Calculated properties

monoclinic (P21/c) Hf0.5Zr0.5O2, clamped to the polar phase's (101) plane at +2% biaxial strain, in its own lowest orientation, one quasi-random Hf16Zr16O64 cell; r2SCAN+rVV10 (remark: not checked against measurements); orientationally averaged static dielectric constant, clamped cell: 18.9; static permittivity normal to the film (at fixed strain, with its long axis at about 45° to the film's normal, its twofold axis in the film's plane and the normal within its obtuse angle): 21.0; mean high-frequency relative permittivity: 4.88; lowest eigenvalue of the clamped static dielectric tensor: 16.8; intermediate principal static κ at fixed strain: 18.6; ε_max^S (static, largest principal value): 21.5
polar orthorhombic (Pca21) ZrO2 with Be on 3.12% of the cation sites and compensating vacancies on 1.56% of the O sites, (111)-oriented film at 0% biaxial strain, single Zr31BeO63 special quasirandom structure; DFT-r2SCAN (remark: not checked against measurements); orientationally averaged static dielectric constant, clamped cell: 26.8; static dielectric constant normal to the film at fixed strain: 29.5; mean high-frequency relative permittivity: 4.94; ε_aa(0) at fixed strain, a being the long axis: 21.9; static dielectric constant along b at fixed strain: 28.0; static dielectric constant along the polar c axis at fixed strain: 30.6
polar orthorhombic (Pca21) Hf0.5Zr0.5O2 with La on 6.25% of the cation sites and compensating vacancies on 1.56% of the O sites, (001)-oriented film at +3% biaxial strain, single Hf15Zr15La2O63 special quasirandom structure; DFT (LDA) (remark: not checked against measurements); orientationally averaged static dielectric constant, clamped cell: 27.3; static dielectric constant normal to the film at fixed strain: 27.8; mean high-frequency relative permittivity: 5.27; ε_aa(0) at fixed strain, a being the long axis: 22.9; static dielectric constant along b at fixed strain: 31.1; static dielectric constant along the polar c axis at fixed strain: 27.8
tetragonal (P42/nmc) ZrO2 with Ba on 3.12% of the cation sites and compensating vacancies on 1.56% of the O sites, clamped to the polar phase's (001) plane at +1% biaxial strain, in its own lowest orientation, one quasi-random Zr31BaO63 cell; DFT-PBEsol (remark: the same calculation in r2SCAN+rVV10 missed its lab check; the tetragonal cell is distorted, and is tetragonal only on average; linear only in small fields); orientationally averaged static dielectric constant, clamped cell: 35.1; static κ normal to the film at fixed strain, in-plane fourfold axis: 39.0; lowest eigenvalue of the clamped static dielectric tensor: 20.8; intermediate principal static κ at fixed strain: 39.0; ε_max^S (static, largest principal value): 45.4
Hf-doped rutile TiO2 (6 Hf replacing Ti in 8 formula units), T = 0 K, constant strain, monodomain, one unstressed quasi-random cell of Cm symmetry, axes as in the ideal rutile cell with a ≤ b; DFT (LDA) (remark: the same calculation in r2SCAN+rVV10 missed its lab check; the cell is polar, so this may be a frozen ferroelectric's response; undoped rutile TiO2 comes out much too soft); mean zero-frequency dielectric permittivity ε(0): 39.5; static dielectric constant along a: 40.4; static relative permittivity along the b axis: 40.4; static dielectric constant along c: 37.6
polar orthorhombic (Pca21) ZrO2 with La on 6.25% of the cation sites and compensating vacancies on 1.56% of the O sites, (001)-oriented film at 0% biaxial strain, single Zr30La2O63 special quasirandom structure; DFT-PBEsol (remark: not checked against measurements); orientationally averaged static dielectric constant, clamped cell: 27.5; static dielectric constant normal to the film at fixed strain: 29.8; mean high-frequency relative permittivity: 5.46; ε_aa(0) at fixed strain, a being the long axis: 23.5; static dielectric constant along b at fixed strain: 29.2; static dielectric constant along the polar c axis at fixed strain: 29.8
orthorhombic Pca2₁ HfO2, (001) layer biaxially strained by +2%; r2SCAN+rVV10 (remark: not checked against measurements); orientationally averaged static dielectric constant, clamped cell: 23.2; static dielectric constant normal to the film at fixed strain: 23.1; mean high-frequency relative permittivity: 4.72; ε_aa(0) at fixed strain, a being the long axis: 20.0; static dielectric constant along b at fixed strain: 26.5; static dielectric constant along the polar c axis at fixed strain: 23.1
Ge-doped, O-deficient polar orthorhombic Pca2_1 ZrO2 with Ge on 3.12% of cation sites and uncompensated vacancies on 1.56% of O sites, fully relaxed, single Zr31GeO63 SQS; DFT-r2SCAN (remark: not checked against measurements); orientationally averaged static dielectric constant, clamped cell: 26.1; mean high-frequency relative permittivity: 5.06; ε_aa(0) at fixed strain, a being the long axis: 22.9; static dielectric constant along b at fixed strain: 27.4; static dielectric constant along the polar c axis at fixed strain: 27.9